Computed values

According to r2SCAN, silicon-site antimony (site 5 of 5) in ordered RuGe0.125Si0.875 (P4/mmm) (7.14% Sb doping) has a cell length a of 4.173 angstrom, a c of 11.79 angstrom, a mean dopant-site bond length (CN = 8) of 2.611 angstrom and a volume change per atom of 2.560 %. At the optPBE-vdW level, a (010) film of Co3IrRu (~7 Å thick, indexed on the ordered crystal's axes) shows a magnetic moment of 0.67 Bohr magnetons per atom. At the r2SCAN level, AlHfC2 (110) (P4/mmm) (9.0 Å thick film) shows an average nearest-neighbor distance ⟨dNN⟩ of 2.177 angstrom, a geometric slab thickness excluding atomic radii of 6.836 angstrom and a min. internuclear distance of 2.066 angstrom. According to r2SCAN, RhIrBaSi2 (100) (I-4m2) (4.1 Å thick film) has an average nearest-neighbor distance ⟨dNN⟩ of 2.482 angstrom, a geometric slab thickness excluding atomic radii of 3.536 angstrom and a min. internuclear distance of 2.240 angstrom. At the r2SCAN level, selenium-site arsenic in CaCs2Se2 (C2/c) (1 in every 12 substituted) (remark: doubtful: two programs disagree under PBEsol) shows a maximum local spin moment of 0.558 μB. According to r2SCAN, copper-site nickel in InHg2CuS4 (Pmn21) (1 in every 4 substituted) has a total spin magnetic moment of the cell of 1.074 μB and a maximum local spin moment of 0.948 μB. According to HISS, Mn3Cs2Se4 (Ibam) (remark: not the ground state) has a calculated maximum bandgap in the neighbourhood of the Fermi energy of 2.893 eV, a calculated highest occupied to lowest unoccupied eigenvalue gap of 2.893 eV and a maximum local spin moment of 4.619 μB. According to r2SCAN, a neutral germanium vacancy (site 1 of 3) in Ir5Ge7 (I4mm) (36-atom host supercell) has a near-Fermi-level density of states (DOS, window half-width ≈ 0.4 eV) of 0.334 states/eV per atom.